Computed values

compound, space group, method, resistivity's change with a tenth of the assumed scattering rate [%]
monoclinic Sc4Co2Cd2In3, No. 10, r²SCAN+DMFT at 600 K with a fixed double counting, 83